Formula; Space group; Method; Permittivity at 633 nm (ε1); Permittivity at 633 nm (ε2)
monoclinic SnTe5; #12; r²SCAN+rVV10; 16; 28
cubic MgRhPdSb; #216; r2SCAN; 2.9; 7.3
tetragonal AcPt2Si2; #129; r2SCAN; -2.6; 13
cubic MgZrCoRh; #216; r2SCAN; 2.2; 23